Within DFT-PBEsol, the Ni$_\text{i}$ defect in 3C-SiC (F$\bar{4}$3m) (net charge: +1, unpaired electrons: 1) (remark: sensitive to a small gap between the defect's levels) is found to have a stretching constant k(Ni–C) for the nearest C among atoms neighboring Ni or its starting site of 9.6 eV/Å², a k$_{stretch}$(Ni–C) for the 2nd–3rd nearest C neighbouring Ni or its starting site of 9.7 eV/Å², a Ni–C stretching force constant for the 4th nearest C among the neighbors of Ni and of its initial site of 6.8 eV/Å², a Ni–Si bond-stretching force constant k (2 closest Si among the neighbours of Ni and of its original site) of 6.9 eV/Å², a longitudinal spring constant between nickel and its 3rd nearest silicon atom among the neighbors of its relaxed and initial positions of 5.6 eV/Å² and a Ni–Si stretching force constant for the 4th to 6th nearest Si among the neighbors of Ni and of its initial site of 4.3 eV/Å².